Calculated properties

Task: estimate the r²SCAN+rVV10 result for BiScSnO$_{6}$ (space group P2/c).
Answer: total magnetic moment per atom 0.0 μB per atom

Task: estimate the a learned potential, on slabs that it relaxed and DFT didn't result for Ca$_{2}$Hf$_{3}$S$_{8}$ (space group Pbam).
Answer: weighted surface energy ⟨γ⟩ from the Wulff construction (slabs optimised with an ML potential, not with DFT) 0.67 J/m², relative area of the predominant {hkl} family on the equilibrium crystal shape (ECS), from MLIP-optimized slabs without DFT reoptimization 27 %, equilibrium morphology flatness from MLFF-optimised slabs without DFT re-optimisation 1.03, equilibrium morphology elongation (slabs optimised with an ML potential, not with DFT) 1.01 and Wulff particle sphericity Ψ (surface slabs relaxed by a machine-learning force field, not DFT) 0.89

Q: What does HSE give for ordered In$_{0.25}$Ga$_{0.75}$Te (space group P3m1)?
A: The theoretical band-gap energy is 0.9 eV.

Task: estimate the RPBE result for a (010)-oriented surface of Na$_{2}$CaNi (space group Cmcm) (slab: large).
Answer: hydrogen adsorption energy calculated with the RPBE functional 0.21 eV, adsorption energy of CO calculated with the RPBE functional -0.13 eV and RPBE adsorption energy of H relative to that of CO 0.33 eV

Task: estimate the r²SCAN+rVV10 result for Y$_{2}$HgTe$_{4}$ (space group Fd-3m).
Answer: theoretical band-gap energy 0.0 eV

Task: estimate the r²SCAN result for a (110)-oriented surface of Th$_{2}$Ni$_{2}$Bi (space group P4/mbm) (spin-unpolarized).
Answer: surface energy 1.0 J/m²

Q: What does r²SCAN+rVV10 give for Hf$_{4}$AgHg (space group P4/mmm)?
A: The E$_{form}$ is -0.1 eV/atom.

Task: estimate the RPBE result for Ni$_{3}$ZnGa$_{2}$ (space group P-3m1) (slab: large).
Answer: hydrogen adsorption energy calculated with the RPBE functional -0.27 eV, adsorption energy of CH$_{3}$ calculated with the RPBE functional 1.14 eV and RPBE adsorption energy of H relative to that of CH$_{3}$ -1.41 eV